When ZnHgTi2O6 in R3 is calculated with hybrid DFT (HSE06) (remark: doubtful: the cell and its end members may not have kept one structure), the mixing enthalpy with respect to R-3 ZnTiO3 and R-3 HgTiO3 is 17.23 meV atom⁻¹.